gaseous LaCp2(SiH3), name: bis(cyclopentadienyl)(silyl)lanthanum | ωB97M-V//ωB97X-D3(BJ) | change in the cation's energy on relaxing from the neutral's geometry (the cation is rearranged) -0.64 eV | change in the anion's energy on relaxing from the neutral's geometry -0.12 eV
gaseous TiCl4(py), name: tetrachloro(pyridine)titanium | ωB97M-V//ωB97X-D3(BJ) | change in the cation's energy on relaxing from the neutral's geometry -0.92 eV | change in the anion's energy on relaxing from the neutral's geometry -0.52 eV
gaseous Sb(NEtMe)2(OH), name: bis(ethylmethylamido)(hydroxo)antimony | ωB97M-V//ωB97X-D3(BJ) | change in the cation's energy on relaxing from the neutral's geometry -0.64 eV
gaseous TaCl4(hfac), name: tetrachloro(hexafluoroacetylacetonato)tantalum | ωB97M-V//ωB97X-D3(BJ) | change in the cation's energy on relaxing from the neutral's geometry -0.59 eV | change in the anion's energy on relaxing from the neutral's geometry -0.54 eV
gaseous Nb(SiMe3)F4, name: tetrafluoro(trimethylsilyl)niobium | ωB97M-V//ωB97X-D3(BJ) | change in the cation's energy on relaxing from the neutral's geometry (the cation is rearranged) -2.33 eV | change in the anion's energy on relaxing from the neutral's geometry -0.79 eV
gaseous Co(CO)2(NO)(NMe3), name: dicarbonyl(nitrosyl)(trimethylamine)cobalt | ωB97M-V//ωB97X-D3(BJ) (remark: spin-contaminated) | change in the cation's energy on relaxing from the neutral's geometry -0.57 eV
gaseous MgCp(SiMe3), name: (cyclopentadienyl)(trimethylsilyl)magnesium | ωB97M-V//ωB97X-D3(BJ) | change in the cation's energy on relaxing from the neutral's geometry -0.65 eV
gaseous SnH3(hmds), name: (bis(trimethylsilyl)amido)trihydridotin | ωB97M-V//ωB97X-D3(BJ) | change in the cation's energy on relaxing from the neutral's geometry -0.58 eV